First-principles data

When wurtzite ZnO doped with Sn (4.17% of cation sites), charge-compensated by cation vacancies (4.17% of cation sites) (fully relaxed, single Zn44Sn2O48 SQS) is calculated with HSE06 (remark: this method missed its lab check), the calculated band gap (counting any defect levels) is 2.19 eV.
We ran HSE06 on r²SCAN+rVV10 geometries on rock-salt BaO (stress-free, space group Fm-3m) (remark: not checked against measurements) and found that its calculated band gap is 3.31 eV.